lanthanum palladium fluoride (LaPd2F8) [C2/m], Pd-site Rh, 1/6 substitution by r²SCAN+rVV10 => total spin magnetic moment of the cell 0.002 Bohr magnetons, largest single-site spin moment (m_max) 0.412 Bohr magnetons
ordered MgSe0.25Te0.75 [R3m], Se-site Bi, 1/4 substitution by r2SCAN meta-GGA => total spin magnetic moment of the cell 1 Bohr magnetons, largest single-site spin moment (m_max) 0.313 Bohr magnetons
cubic antiperovskite Ca3GeO [Pm-3m], Ca-site Sc, 1/24 substitution by rSCAN (remark: doubtful) => total spin magnetic moment of the cell 0.249 Bohr magnetons, largest single-site spin moment (m_max) 0.117 Bohr magnetons
BaLa2S4 [I-42d], Sb substituting for S, 1 in 16 by vdW-DF2 => total spin magnetic moment of the cell 0.991 Bohr magnetons, largest single-site spin moment (m_max) 0.200 Bohr magnetons
cotunnite hafnium oxide, Hf-site Au, 1/8 substitution by AM05 => total spin magnetic moment of the cell 1 Bohr magnetons, largest single-site spin moment (m_max) 0.305 Bohr magnetons
barium lanthanum tantalum oxide (Ba2LaTaO6) [R-3], O-site N, 1/18 substitution by DFT (PBEsol) => total spin magnetic moment of the cell 1 Bohr magnetons, largest single-site spin moment (m_max) 0.614 Bohr magnetons
W3MoS6Se2 [P-6m2], neutral W vacancy (next to 3 S and 3 Se), 36-atom host supercell by DFT-LDA (remark: doubtful) => total spin magnetic moment of the cell 0.001 Bohr magnetons
magnesium zinc tin oxide (MgZn3Sn2O8) [C2/m], neutral Sn vacancy, 28-atom host supercell by PBEsol+SOC => total spin magnetic moment of the cell 4 Bohr magnetons, largest single-site spin moment (m_max) 0.638 Bohr magnetons, largest magnitude of the atomic orbital moment μL 0.007 Bohr magnetons
Ga6AlBAs8 [Pm], neutral H in an interstitial position, 32-atom host supercell by r²SCAN+D3(BJ) (remark: doubtful) => total spin magnetic moment of the cell 0.333 Bohr magnetons, largest single-site spin moment (m_max) 0.093 Bohr magnetons
zinc sulfide [P3m1], S-site Sn (site 8 of 8), 1/24 substitution by r2SCAN meta-GGA => total spin magnetic moment of the cell 2 Bohr magnetons, largest single-site spin moment (m_max) 0.371 Bohr magnetons
manganese iron tantalum oxide (Mn2FeTaO6) [R3], neutral Mn antisite on the Fe site, 40-atom host supercell by DFT (PBEsol) => total spin magnetic moment of the cell 21 Bohr magnetons, largest single-site spin moment (m_max) 4.004 Bohr magnetons
RbKBrI [P4/mmm], S substituting for I, 1 in 8 by DFT-LDA => total spin magnetic moment of the cell 1 Bohr magnetons, largest single-site spin moment (m_max) 0.824 Bohr magnetons
Hf2Zr2SSe7 [P3m1], neutral S vacancy, 48-atom host supercell by r²SCAN+D3(BJ) (remark: doubtful: the moment doesn't fit the electron count, so bands are partly filled on this k-mesh) => total spin magnetic moment of the cell 1.125 Bohr magnetons, largest single-site spin moment (m_max) 0.124 Bohr magnetons
Ag2Al2Se3Te [C2], Al-site Co, 12.5% Co doping by rMS-RPBEl => total spin magnetic moment of the cell 2 Bohr magnetons, largest single-site spin moment (m_max) 2.143 Bohr magnetons
AgCuAsO4 [I-4], neutral Li in an interstitial position, 28-atom host supercell by WC => total spin magnetic moment of the cell 2.926 Bohr magnetons, largest single-site spin moment (m_max) 0.441 Bohr magnetons
ScAg3As2O8 [C2/m], O-site N (site 1 of 3), 1/16 substitution by r2SCAN meta-GGA => total spin magnetic moment of the cell 1 Bohr magnetons, largest single-site spin moment (m_max) 0.633 Bohr magnetons
calcium orthostannate [Pbam], Sn-site Rh, 1/4 substitution by DFT (PBEsol) => total spin magnetic moment of the cell 1 Bohr magnetons, largest single-site spin moment (m_max) 0.555 Bohr magnetons
MgCrO4 [C2/m], N substituting for O (site 3 of 5), 1 in 32 by r²SCAN+rVV10 => total spin magnetic moment of the cell 1 Bohr magnetons, largest single-site spin moment (m_max) 0.585 Bohr magnetons
yttrium iodide (Y2I3) [C2/m], Y-site Ti (9-fold site), 1/12 substitution by optB86b-vdW => total spin magnetic moment of the cell 1.001 Bohr magnetons, largest single-site spin moment (m_max) 1.164 Bohr magnetons
scandium(III) sulfide [Fddd], Sc-site Nb (site 1 of 2), 1/16 substitution by r²SCAN+D3(BJ) => total spin magnetic moment of the cell 2 Bohr magnetons, largest single-site spin moment (m_max) 1.070 Bohr magnetons
chalcopyrite magnesium silicon phosphide, Si-site Ir, 1/10 substitution by GAM => total spin magnetic moment of the cell 0.998 Bohr magnetons, largest single-site spin moment (m_max) 0.343 Bohr magnetons
chromium gallium aluminum oxide (CrGa2AlO6) [R3], neutral Ga vacancy (site 1 of 2), 40-atom host supercell by r²SCAN+rVV10 => total spin magnetic moment of the cell 9 Bohr magnetons, largest single-site spin moment (m_max) 2.553 Bohr magnetons
Na2CdSnBr6 [R3], In substituting for Sn, 1 in 4 by r2SCAN meta-GGA => total spin magnetic moment of the cell 1 Bohr magnetons, largest single-site spin moment (m_max) 0.361 Bohr magnetons
Ge2Bi2Te5 [R3m], Ge-site Al (site 2 of 2), 1/8 substitution by r²SCAN+rVV10 => total spin magnetic moment of the cell 0.998 Bohr magnetons, largest single-site spin moment (m_max) 0.165 Bohr magnetons
ScCd3InO6 [R3m], neutral Sc vacancy, 44-atom cell by DFT (PBEsol) => total spin magnetic moment of the cell 2.985 Bohr magnetons, largest single-site spin moment (m_max) 0.289 Bohr magnetons
metacinnabar (mercury sulfide), Hg-site vanadium, 1/27 substitution by HSE06 hybrid DFT => total spin magnetic moment of the cell 3 Bohr magnetons, largest single-site spin moment (m_max) 1.816 Bohr magnetons
Cr2Si2O7 [C2/m], Sn substituting for Cr, 1 in 6 by r²SCAN+rVV10 (remark: not the ground state) => total spin magnetic moment of the cell 14 Bohr magnetons, largest single-site spin moment (m_max) 2.575 Bohr magnetons
Pb8SSe6Te [Cmmm], neutral Te antisite on the Pb site (next to 6 Se), 32-atom host supercell by r2SCAN meta-GGA (remark: doubtful: the moment doesn't fit the electron count, so bands are partly filled on this k-mesh) => total spin magnetic moment of the cell 0.582 Bohr magnetons, largest single-site spin moment (m_max) 0.251 Bohr magnetons
BaTlO6I [P312], neutral Cu in an interstitial position, 27-atom host supercell by DFT (PBEsol) => total spin magnetic moment of the cell 1 Bohr magnetons, largest single-site spin moment (m_max) 0.547 Bohr magnetons
GeSiN2O [Pc], C substituting for N (site 1 of 4), 1 in 16 by r²SCAN+D3(BJ)-ATM => total spin magnetic moment of the cell 1 Bohr magnetons, largest single-site spin moment (m_max) 0.487 Bohr magnetons
fluorite calcium fluoride, Ca-site Ta, 1/8 substitution by r²SCAN+rVV10 => total spin magnetic moment of the cell 1.074 Bohr magnetons, largest single-site spin moment (m_max) 0.697 Bohr magnetons
titanium gallium fluoride (TiGa2F8) [C2/m], Ga-site Ge, 1/6 substitution by r²SCAN-L => total spin magnetic moment of the cell 1 Bohr magnetons, largest single-site spin moment (m_max) 0.647 Bohr magnetons